{"compound": "beta-BiTaO4", "system": "Ce atom occupying a Ta lattice site (site 1 of 2), 1 in 4", "method": "DFT (PBEsol)", "remark": "doubtful: the moment doesn't fit the electron count, so bands are partly filled on this k-mesh", "net spin moment of the cell [μB]": 0.833, "largest spin moment on one atom [μB]": 0.140}
{"compound": "MnP-type ZrTe", "space_group": "Pnma", "system": "(110) surface plane, 8.3 Å film", "method": "hybrid DFT (HSE06)", "remark": "doubtful: it includes the strain energy of another functional's geometry", "surface energy [J/m²]": 1.2}
{"compound": "HfGeO4", "space_group": "P2_12_12", "system": "(001) surface plane, 11.0 Å film", "method": "DFT (PBEsol)", "ionization energy [eV]": 4.2}
{"compound": "Ruddlesden–Popper Ba3Sn2O7", "system": "Pb atom occupying a Sn lattice site, 1 in 4", "method": "r2SCAN+rVV10", "remark": "doubtful: it includes the strain energy of another functional's geometry", "substitution energy [eV]": 2.9}
{"compound": "IrRhCo2", "space_group": "I-4m2", "system": "Fe substituting for Rh, 1 in 9", "method": "MACE-MPA-0 (machine-learned potential)", "substitution energy [eV]": -0.1}
{"compound": "Na3Bi", "space_group": "P-3c1", "system": "(10-10) surface plane, 13.5 Å film", "method": "hybrid DFT (HSE06)", "mean distance to the nearest neighbour [Å]": 3.140, "distance between the film's outermost nuclei [Å]": 11.11, "shortest distance between two atoms [Å]": 3.017}
{"compound": "chalcopyrite MgGeAs2", "system": "Si atom occupying a Ge lattice site, 1 in 8", "method": "r2SCAN+D3(BJ)", "calculated widest gap near the Fermi level [eV]": 1.284, "calculated gap between filled and empty levels [eV]": 1.284}
{"compound": "Ba3MnSb2O6", "space_group": "P-3m1", "method": "DFT (PBEsol)", "transverse speed of sound in a polycrystal [km/s]": 2.624, "elastic Debye temperature [K]": 339.2}
{"compound": "K3H2F", "space_group": "I4/mmm", "system": "Cl atom occupying a F lattice site, 1 in 9", "method": "DFT (r2SCAN)", "substitution energy [eV]": 1.6}
{"compound": "2H-SnS2", "system": "Co atom occupying a Sn lattice site, 1 in 9", "method": "rVV10", "substitution energy [eV]": 0.7}
{"compound": "Sr4CaO5", "space_group": "I4/m", "system": "(110) surface plane, 11.3 Å film", "method": "r2SCAN+D4", "ionization energy [eV]": 3.5}
{"compound": "Ti2WCu4Al", "space_group": "P21/m", "system": "(010) surface, 5.0 Å film", "method": "DFT (PBEsol)", "remark": "doubtful: the average over energy may be far from the value at the Fermi level itself, and can even change the other way", "density of states within about 0.2 eV of the Fermi level [states/eV per atom]": 0.852}
{"compound": "TaNb2Mo3", "space_group": "P4/mmm", "system": "(101) surface, 6.1 Å film", "method": "DFT (r2SCAN)", "mean distance to the nearest neighbour [Å]": 2.623, "distance between the film's outermost nuclei [Å]": 4.726, "shortest distance between two atoms [Å]": 2.584}
{"compound": "NpAu2Si2", "space_group": "I4/mmm", "system": "neutral Au on the Si site, 25-atom cell", "method": "DFT (r2SCAN)", "density of states within about 0.4 eV of the Fermi level [states/eV per atom]": 0.454, "spin polarisation near the Fermi level [%]": 36.75, "net spin moment of the cell [μB]": 20.07, "largest spin moment on one atom [μB]": 3.870}
{"compound": "YIn2Sc3Pd6", "space_group": "Immm", "method": "DFT (r2SCAN)", "formation energy [eV per atom]": -0.9}
{"compound": "Fe2Pt2Ni5", "system": "thin film exposing the (100) face, about 12 Å thick (on the ordered crystal's own axes), with Mn for the outermost Ni", "method": "HISS", "work function [eV]": 4.6}
{"compound": "antiperovskite La3InN", "space_group": "Pm-3m", "method": "LAK", "density of states within about 0.4 eV of the Fermi level [states/eV per atom]": 0.477}
{"compound": "Al3N2As", "space_group": "Cmc2_1", "method": "DFT (PBEsol)", "volume [Å³ per atom]": 13}
{"compound": "Sc2Ge", "space_group": "P4/nmm", "system": "(001) surface, 22.3 Å film", "method": "vdW-DF3-opt2", "remark": "doubtful: it includes the strain energy of another functional's geometry", "surface energy [J/m²]": 1.1}
{"compound": "Ti2V2GaS8", "space_group": "Imm2", "system": "(110) surface plane, 4.8 Å film", "method": "hybrid DFT (HSE06)", "electron affinity [eV]": 4.7}
{"compound": "Ga2SiSe", "space_group": "I-42d", "method": "DFT (PBEsol)", "lowest optical phonon at the zone centre (negative if imaginary) [cm⁻¹]": 67.11}
{"compound": "FeCo2F6", "space_group": "P-31m", "method": "OFR2", "largest spin moment on one atom [μB]": 3.728}
{"compound": "MgSc4C2S", "space_group": "P-6m2", "system": "(11-20) surface plane, 8.4 Å film", "method": "DFT (r2SCAN)", "surface energy [J/m²]": 1.6}
{"compound": "Ru5Si3", "space_group": "Pbam", "system": "Fe atom occupying a Ru lattice site (next to 7 Ru and 6 Si), 1 in 20", "method": "DFT (PBEsol)", "density of states within about 0.4 eV of the Fermi level [states/eV per atom]": 0.787, "spin polarisation near the Fermi level [%]": -6.89, "net spin moment of the cell [μB]": 1.467, "largest spin moment on one atom [μB]": 1.260}